PBE0-D3(BJ)//ωB97X-D3(BJ) (ωB97X-V for some structures) gives an intermediate of the gas-phase oxidative addition Ru(cymene) + H2 → RuH2(cymene) (triplet, with both the old and the new bonds; cymene: p-cymene) (remark: not checked against measurements) an enthalpy at 298 K relative to the separated reactants of -88.5 kJ/mol. harmonic transition-state theory on rev-vdW-DF2 gives the reaction Al(N(CH3)2)3Cl* → Al(N(CH3)2)2Cl* + N(CH3)2* on Al/Ni-terminated NiAl(110) (remark: this method missed its lab check on barriers) a log10 of the forward rate constant in s⁻¹ (200 °C) of 11.1, a log10 of the forward rate constant in s⁻¹ (300 °C) of 11.4, a log10 of the forward rate constant in s⁻¹ (400 °C) of 11.6 and a log10 of the backward rate constant in s⁻¹ (300 °C, per site at unit coverages) of 5.7. r2SCAN predicts that the Ta(i) defect in m-HfO2 (N↑ − N↓ equivalent to 0 μB at q = +1 and 1 μB at q = 0) (remark: from an extrapolated curve; such values missed their lab check) has a relaxation energy (charge 0, from the geometry of charge +1) of 1.19 eV and a Huang Rhys factor (charge 0, from the geometry of charge +1) of 43. transition-state theory on HSE06-D3(BJ)//r2SCAN+rVV10 gives the reaction O-H* + SiH2I2 → O-SiH2I* + HI (first ligand exchange) on hydroxylated α-cristobalite SiO2(101) with 4.9 single silanols per nm² (1.63 nm² surface cell) (remark: r2SCAN+rVV10 missed its lab check on barriers) a log10 of the rate constant of crossing the barrier in s⁻¹ (from the adsorbed state, 300 °C) of 5.4 and a log10 of the rate constant of crossing the barrier in s⁻¹ (from the adsorbed state, 400 °C) of 6.4. rev-vdW-DF2 predicts that SiH3CH3 adsorbed on Cu(111) (remark: this method missed its lab check on binding energies) has a harmonic free energy of adsorption at 10 Pa (200 °C) of 0.72 eV, a harmonic free energy of adsorption at 10 Pa (300 °C) of 0.95 eV and a harmonic free energy of adsorption at 10 Pa (400 °C) of 1.18 eV. rev-vdW-DF2 predicts that splitting of CHCHCC* into co-products C2H2* and C2* on the (110) face of molybdenum has a C-C distance in the transition state (breaking bond) of 1.81 Å, a magnitude of the transition state's imaginary frequency (rigid slab) of 289 cm-1, a net Bader charge on the adsorbate in the transition state of -2.23 e and a zero-point correction to the forward barrier of -0.04 eV. RPBE gives adsorbed Ta cluster of size n = 2 on Ru(0001) (most stable configuration found, no reaction with the surface) (remark: the same calculation in r2SCAN+rVV10 missed its lab check) a binding energy per atom against isolated adatoms (positive if bound) of -0.09 eV, an energy to detach one atom as an isolated adatom of -0.18 eV, an energy per atom relative to the bulk metal of 0.35 eV and a binding energy per atom against free atoms (positive if bound) of 7.12 eV. r2SCAN+rVV10 gives monoclinic (P21/c) HfO2 with uncompensated vacancies on 6.25% of the O sites (stress-free, Hf32O60 cell) a mean Bader charge of Hf of 2.56 e and a mean Bader charge of O of -1.36 e. transition-state theory on optB88-vdW//r2SCAN+rVV10 gives N,N-dimethylaniline adsorbed on bare TiN(100) surface (at a gas pressure of 10 Pa, in a 1.16 nm² simulation cell) (remark: not checked against measurements) a log10 of the equilibrium fractional coverage by the intact molecule, ignoring reactions (250 °C) of -1.6. r2SCAN-D4//PBE0-D3(BJ) gives the gas-phase reaction Ag(thd) → Ag + thd (thd: 2,2,6,6-tetramethyl-3,5-heptanedionato) (remark: not checked against measurements) a bond dissociation enthalpy at 298 K of 231.4 kJ/mol. PBEsol on r2SCAN+rVV10 geometries gives tetragonal (P4mm) PbTiO3(001) sandwiched between short-circuited Pt(001) electrodes (film: 17 cation layers, termination: TiO2, biaxial strain: -3%, electrodes: Pt (fcc) strained to the film, model: abrupt single-domain) (remark: the same calculation in r2SCAN+rVV10 missed its lab check; includes any change in the interface's bonding) a change in the electron barrier on polarization switching (pointing away from the electrode minus toward it) of -0.24 eV. HSE06 predicts that the polar o-phase of HfO2 (space group Pca2_1) doped with W at 12.5% of cation sites and charge-balanced by vacancies on 6.25% of cation sites (no applied stress, one SQS realization with cell contents Hf26W4O64) (remark: not checked against measurements; the cell is held, and may deform if free) has a mean optical permittivity of 4.43. HSE06 on r2SCAN+rVV10 geometries predicts that a T-phase (P42/nmc) Hf0.5Zr0.5O2 (110) film with 2 layers of metal ions and vacuum on both sides (indexed with a = 3.6 Å, b = 3.6 Å, c = 5.2 Å, Hf and Zr on alternating planes, each surface with 2 × (2 F in place of one O) per 26 Å²) (remark: not checked against measurements; the film left that phase as it relaxed, and what it became depends on the search; the bare film was held to its symmetry) has an energy change from the bare film (per O replaced by 2 F, taking up HF and giving off H2O, negative if favorable) of -3.635 eV. r2SCAN+rVV10 with HSE06 band edges gives the Ni(W) defect in 2H-WSe2 (space group P6_3/mmc, hexagonal) (best-case growth conditions for incorporation, μ_Ni = -0.5 eV and μ_W = -1.26 eV with the elemental standard states as zero) (remark: a lower state may be missing; an unsure finite-size correction; not checked against measurements) a formation energy with Fermi level at valence band top (charge -4) of 8.29 eV. HSE06 on r2SCAN geometries predicts that an O atom (bonded to 2 In and 2 Ga at 1.88 to 2.41 Å) in amorphous In-Ga-Zn oxide (In:Ga:Zn = 2:1:1) (defect-free, quenched sample 3) (remark: such values missed their lab check; a learned potential made the glass) has a quadrupole coupling C_Q of ¹⁷O of -3.88 MHz. transition-state theory on ωB97M(2)//PBE0-D3(BJ) predicts that the gas-phase reaction SnH3(SMe) → SnH2 + MeSH (remark: not checked against measurements) has a log10 of the high-pressure rate constant in s⁻¹ (200 °C) of -7.2, a log10 of the high-pressure rate constant in s⁻¹ (300 °C) of -3.6 and a log10 of the high-pressure rate constant in s⁻¹ (400 °C) of -1.0.